HSE06 hybrid DFT run on monoclinic AuSbCl7 (No. 5) finished: calculated band gap E_g = 2.28 eV
GGA-PBE run on trigonal Ca2La7Cu2Sb9 (No. 147) finished: volumetric mass density = 5.91 g/cm^3, decomposition energy ΔE_d (compound minus competing phases) = 22 meV/atom, crystal binding energy relative to isolated atoms = 4.31 eV/atom, density of states at the Fermi level = 0.14 per eV per atom
HSE06 hybrid DFT run on monoclinic Ga3SeS2 (No. 12) finished: calculated band gap E_g = 2.77 eV
GGA-PBE run on tetragonal Cs2BaCl4 (No. 122) finished: formation energy per atom = -2.24 eV/atom
r2SCAN meta-GGA run on tetragonal LaRhIrSnGe (No. 129) finished: volumetric mass density = 10.33 g/cm^3, crystal binding energy relative to isolated atoms = 5.58 eV/atom, density of states at the Fermi level = 0.524 per eV per atom
r2SCAN meta-GGA run on trigonal Ba4Cu3ReO12 (No. 156) finished: maximum on-site magnetic moment = 0.89 Bohr magnetons, net magnetization = 0.09 T
GGA-PBE run on cubic SnF3 (No. 221) finished: cell volume per atom = 20.2 Å³/atom
r2SCAN+rVV10 run on Co4Mn5S8Cl2 (Pmm2) finished: formation energy per atom = -0.90 eV/atom
r2SCAN meta-GGA run on cubic Pt2B (No. 225) finished: formation energy per atom = -0.23 eV/atom
r2SCAN+U run on rhombohedral K3U4O12 (No. 166) finished: maximum on-site magnetic moment = 0.92 Bohr magnetons, net magnetization = 0.00 T, magnetic energy difference ΔE = E_other − E_FM (lowest-energy other order) = -12 meV per magnetic atom
r2SCAN+U+rVV10 run on KMnI3 (Pnma) finished: maximum altermagnetic splitting ΔE_max = 0.12 eV, average altermagnetic (AM) splitting of opposite-spin bands = 0.012 eV, altermagnetic (AM) stabilisation energy ΔE = min(E_non-AM) − min(E_AM) = 2.2 meV per magnetic atom
r2SCAN+U run on orthorhombic NiMnGeO4 (No. 74) finished: volumetric mass density = 5.61 g/cm^3, decomposition energy ΔE_d (compound minus competing phases) = 13 meV/atom
r2SCAN meta-GGA run on rhombohedral YbSnO3 (No. 148) finished: magnetic moment = 0.00 μB/atom
HSE06 hybrid DFT run on tetragonal HeCoF3 (No. 127) finished: magnetic moment = 0.00 μB/atom
r2SCAN+U run on rhombohedral Zn3FeScO6 (No. 160) finished: volumetric mass density = 5.10 g/cm^3, decomposition energy ΔE_d (compound minus competing phases) = 21 meV/atom
r2SCAN meta-GGA run on orthorhombic Lu2Co2Ga (No. 71) finished: formation energy per atom = -0.37 eV/atom